Calculated properties

Calculations on Al₂CaGa (Pnma) with PET-OMAD-S (machine-learned potential) yield an E_form of -0.3 eV per atom.
Calculations on C₄Cu₄LuY₃ (I4̄2m) with PET-OMat-S (machine-learned potential) yield an E_form of -0.2 eV per atom.
With MACE-MPA-0 (machine-learned potential), we obtain for NiPtZn₃ (C2/c) an E_form of -0.3 eV per atom.
With WC, we obtain for ordered In₀.₅Ga₀.₅AlBP₃ (P1) (remark: doubtful: it includes the strain energy of another functional's geometry) an E_form of -0.3 eV per atom.
Calculations on O₈W₂Zr (P3̄m1) with r²SCAN+D3(BJ) (remark: doubtful: it relaxed to a cell whose proportions differ from the given one's by over 8%) yield an E_form of -2.6 eV per atom.
With SevenNet-0 (machine-learned potential), we obtain for Sr5CaSSe3Te2 (Cm) an E_form of -1.9 eV per atom.
Calculations on Ag₂Cu₃Zn (Cmmm) with MACE-MPA-0 (machine-learned potential) yield an E_form of 0.0 eV per atom.
With PBEsol+D3(BJ), we obtain for laurionite-type HIOSr (remark: doubtful: it includes the strain energy of another functional's geometry) an E_form of -2.2 eV per atom.
Calculations on ordered Ga₀.₆Al₀.₄P₀.₈Sb₀.₂ (Imm2) with HSE06 hybrid DFT (remark: doubtful: it includes the strain energy of another functional's geometry) yield an E_form of -0.5 eV per atom.
Calculations on Sr2Ag2ZrS5 (C2/m) with r2SCAN meta-GGA yield an E_form of -1.6 eV per atom.
Calculations on CuO₇Si₂Sr₂ (P4̄2₁m) with r²SCAN-L (remark: doubtful: it includes the strain energy of another functional's geometry) yield an E_form of -2.7 eV per atom.
Calculations on Ca₂O₄Zr (Pbam) with MACE-MPA-0 (machine-learned potential) yield an E_form of -3.3 eV per atom.